Calculated properties

KLiBaZnF6 in F-43m, no. 216 by r2SCAN => bulk modulus K 71 GPa
Heusler Cu2HfAl in Fm-3m by r2SCAN => bulk modulus K 149 GPa
C4H7O4N7 in P-1 by r²SCAN+rVV10 => bulk modulus K 16 GPa
iron palladium arsenide (FePd5As) in P4/mmm, no. 123 by r2SCAN => bulk modulus K 172 GPa
barium copper nitride (BaCuN) in C2/c, no. 15 by r2SCAN => bulk modulus K 58 GPa
Fe4CoAl in P3m1 by r2SCAN => bulk modulus K 167 GPa
ramsdellite MnO2 by r2SCAN => bulk modulus K 154 GPa [measured: MnO2 (pyrolusite, P42/mnm): bulk modulus 260 GPa (isothermal)]
Rb3GaF6 in Fm-3m by r2SCAN => bulk modulus K 40 GPa
Rh-Pt compound RhPt3 in I4/mmm, no. 139 by r2SCAN => bulk modulus K 253 GPa
monoclinic AlNbO4 in C2/m, no. 12 by r2SCAN => bulk modulus K 193 GPa
magnesium gallium telluride (Mg2Ga2Te5) in P-3m1, no. 164 by r²SCAN+rVV10 => bulk modulus K 32 GPa
potassium sodium arsenide (K2NaAs) in P6_3/mmc, no. 194 by r²SCAN+rVV10 => bulk modulus K 19 GPa
BiSbTe3 in R3m, no. 160 by r²SCAN+rVV10 => bulk modulus K 30 GPa
lanthanum nickel germanide (La3Ni4Ge4) in Immm, no. 71 by r2SCAN => bulk modulus K 103 GPa
anti-Ruddlesden-Popper Ca4Sb2O in I4/mmm, no. 139 by r²SCAN+rVV10 => bulk modulus K 55 GPa
SrSiF6 in R-3m by r²SCAN+rVV10 => bulk modulus K 78 GPa
indium molybdenum fluoride (InMoF6) in R-3, no. 148 by r²SCAN+U => bulk modulus K 24 GPa
lead magnesium gallium nitride (PbMgGa2N4) in I-42m, no. 121 by r2SCAN => bulk modulus K 149 GPa
nickel palladium silicide (Ni3PdSi4) in P2_1/m, no. 11 by r2SCAN => bulk modulus K 176 GPa
thorium ruthenium silicide (ThRuSi3) in I4mm, no. 107 by r2SCAN => bulk modulus K 136 GPa
Cs3OCl in Pm-3m, no. 221 by r2SCAN => bulk modulus K 17 GPa
Ca3Al3SbSi2O14 in P321, no. 150 by r2SCAN => bulk modulus K 118 GPa
potassium rhenium oxide (KReO4) in P2_1/c, no. 14 by r²SCAN+rVV10 => bulk modulus K 19 GPa [measured: KReO4 (I41/a): bulk modulus 18 GPa]
mercury cadmium zinc telluride (Hg2Cd2ZnTe5) in Cm, no. 8 by r²SCAN+rVV10 => bulk modulus K 44 GPa